Calculated properties

SrCaGe (No. 62) / HSE06 / calculated smallest valence-to-conduction band separation at the same k-point: 0.86 eV
Na3NiO4 (No. 31) / r2SCAN / calculated smallest valence-to-conduction band separation at the same k-point: 0.75 eV
Bi4CdTe7 (No. 164) / HSE06 / calculated smallest valence-to-conduction band separation at the same k-point: 0.89 eV
SrZnOS (No. 186) / HSE06 / calculated smallest valence-to-conduction band separation at the same k-point: 3.88 eV
Cs2PbCl6 (No. 225) / HSE06 / calculated smallest valence-to-conduction band separation at the same k-point: 2.44 eV
Sr(N3)2 (Fddd) / r2SCAN / calculated smallest valence-to-conduction band separation at the same k-point: 4.17 eV
RaAl2Se4 (No. 97) / HSE06 / calculated smallest valence-to-conduction band separation at the same k-point: 4.09 eV
TlPt2S3 (No. 164) / HSE06 / calculated smallest valence-to-conduction band separation at the same k-point: 1.58 eV
BiF5 (C2221) / HSE06 / calculated smallest valence-to-conduction band separation at the same k-point: 4.10 eV
SrLu2O4 (No. 227) / HSE06 / calculated smallest valence-to-conduction band separation at the same k-point: 5.18 eV
IrTe6Br3 (No. 167) / HSE06 / calculated smallest valence-to-conduction band separation at the same k-point: 1.82 eV
KBaSb (No. 216) / HSE06 / calculated smallest valence-to-conduction band separation at the same k-point: 1.94 eV
Li2CoCrO4 (Imma) / r2SCANh / calculated smallest valence-to-conduction band separation at the same k-point: 3.08 eV / ρ_calc: 4.77 g/cm3
CNBr3 (No. 62) / HSE06+D3 / calculated smallest valence-to-conduction band separation at the same k-point: 4.76 eV / ρ_calc: 3.21 g/cm3
ZnAl2S4 (No. 156) / r2SCAN / calculated smallest valence-to-conduction band separation at the same k-point: 1.23 eV
BaSrZrO4 (No. 107) / r2SCAN / calculated smallest valence-to-conduction band separation at the same k-point: 3.81 eV
CaBrCl (No. 31) / PBE / calculated smallest valence-to-conduction band separation at the same k-point: 4.55 eV
Zr2TiI6 (No. 166) / r2SCAN+rVV10 / calculated smallest valence-to-conduction band separation at the same k-point: 0.20 eV
Li2PO2N (No. 36) / HSE06 / calculated smallest valence-to-conduction band separation at the same k-point: 7.60 eV / ρ_calc: 2.64 g/cm3 / energy above the convex hull of competing phases: -7 meV per atom
BiAu3Se3 (No. 161) / HSE06 / calculated smallest valence-to-conduction band separation at the same k-point: 1.43 eV
KNa2Bi (Fm-3m) / HSE06 / calculated smallest valence-to-conduction band separation at the same k-point: 0.46 eV
TlIF6 (No. 166) / r2SCAN / calculated smallest valence-to-conduction band separation at the same k-point: 4.03 eV
EuLu2O4 (Pnma) / r2SCAN / calculated smallest valence-to-conduction band separation at the same k-point: 0.33 eV
MgCdS2 (No. 33) / HSE06 / calculated smallest valence-to-conduction band separation at the same k-point: 3.37 eV